Calculated properties

In$_{4}$ZnCdLi$_{4}$Se$_{4}$S$_{6}$ [Pmc2$_{1}$]
functional: r²SCAN+rVV10
density: 4.11 g/cm³
energy above competing phases: 23 meV/atom
cohesive energy: 3.48 eV/atom

ZnCdCa$_{2}$As$_{2}$S [R3m]
functional: r²SCAN+rVV10
shear modulus: 36 GPa
Young's modulus: 91 GPa

SnPt$_{2}$Sb [P-6m2]
functional: r2SCAN
computed band gap: 0.00 eV

SnY$_{4}$Na$_{2}$Se$_{2}$S$_{6}$ [C2/m]
functional: r2SCAN
volume: 24.9 Å³ per atom

La$_{3}$SbN$_{2}$ [Cmcm], (010) slab
functional: r2SCAN
work function: 3.66 eV

Sn$_{3}$TiO$_{8}$ [P2]
functional: r²SCAN+rVV10
shear modulus: 92 GPa
Young's modulus: 241 GPa

SiSe$_{2}$ (silicon(IV) selenide) [P2/c]
functional: HSE06
computed band gap: 2.77 eV
measured: SiSe2 (phase not stated): band gap 2.4 eV

MoTe [P2$_{1}$3]
functional: r²SCANh
computed band gap: 0.84 eV

Au$_{2}$Pd$_{2}$Fe [I4/mmm]
functional: r2SCAN
remark: the magnetic order is undecided
largest atomic moment: 3.43 μB
magnetisation: 0.00 T
size of the spin polarisation at Fermi level: 0.00 %
lead of parallel spins over the best other order: -3 meV per magnetic atom

Nb$_{3}$Sc$_{2}$Ba$_{5}$Te$_{5}$ [I4/mmm]
functional: PBEsol
density: 5.58 g/cm³
energy above competing phases: 80 meV/atom
states at Fermi level: 0.61 per eV per atom

chalcopyrite magnesium silicon diphosphide
functional: r2SCAN
density: 2.28 g/cm³
energy above competing phases: -76 meV/atom
cohesive energy: 3.82 eV/atom
measured: density 2.296 g/cm³ (chalcopyrite, X-ray)

CuInZrS3 [Pnma]
functional: HSE06
computed least direct gap: 1.11 eV
computed band gap with spin-orbit coupling: 1.10 eV

WNbC [P4/nmm], (110) slab, slab: large
functional: RPBE
adsorption energy of H by RPBE: -0.96 eV
adsorption energy of S by RPBE: -2.77 eV
adsorption energy of H less that of S by RPBE: 1.81 eV

Cu2MgSiTe4 [I-42m]
functional: r²SCAN+rVV10
formation energy: -0.32 eV per atom

Pt$_{2}$AsP$_{3}$ [R-3]
functional: r²SCAN+rVV10
computed band gap: 0.92 eV

Bi$_{3}$SbS$_{6}$ [P2$_{1}$/m], neutral point defect V$_\text{S}$
functional: r²SCAN+rVV10
change of the net moment by a vacancy: 0.00 μB

Os$_{5}$Si$_{4}$ [R-3m]
functional: r2SCAN
formation energy: -0.18 eV per atom

YCaSbTe [P4/mmm]
functional: r2SCAN
formation energy: -1.61 eV per atom

Zn$_{2}$CuSr$_{3}$Si$_{3}$ [Cmcm], (011) slab
functional: r2SCAN
surface energy: 0.90 J/m²

Mg9Ni6Ga4O21 [Cm]
functional: HSE06 (on a learned potential's structures, which DFT didn't relax again where its forces were small, with any size correction from that potential's own relaxations, and in HSE06's lattice)
migration barrier for interstitial Cu along the easiest path, by HSE06: 0.2 eV

Be$_{2}$ZnS$_{3}$ [P6$_{1}$]
functional: HSE06
computed least direct gap: 4.88 eV

Ca2SiSe4 [Pnma]
functional: HSE06
computed least direct gap: 3.46 eV

Sc7Hg4B12 [R-3m]
functional: r2SCAN
magnetic moment: 0.00 μB per atom

CdHg$_{2}$TeSe$_{2}$ [Cmc2$_{1}$]
functional: r²SCAN+rVV10
bulk modulus: 49 GPa

Al$_{2}$SiO$_{4}$F$_{2}$ [Pnma]
functional: HSE06
magnetic moment: 0.00 μB per atom

HfBi$_{4}$PbSr$_{10}$O$_{24}$ [P-1]
functional: r2SCAN
electronic permittivity by r2SCAN: 4.58

Ag$_{2}$SbAsO$_{6}$ [Imma]
functional: r2SCAN
shear modulus: 80 GPa
Young's modulus: 206 GPa

As$_{2}$S$_{3}$ (diarsenic trisulfide) [P6$_{3}$cm], (0001) slab
functional: r²SCAN+rVV10
remark: may be polar
surface energy: 0.27 J/m²

IrHfGe [Pnma]
functional: r2SCAN
magnetic moment: 0.00 μB per atom

CdLa$_{2}$As$_{2}$P$_{2}$ [C222]
functional: r2SCAN
volume: 25.0 Å³ per atom

AgNaP$_{6}$O$_{16}$ [P1]
functional: DD-RSH-CAM with spin-orbit coupling
computed band gap: 7.76 eV

MoTi$_{4}$ZrO$_{13}$ [C2/m]
functional: r²SCAN+rVV10
formation energy: -3.14 eV per atom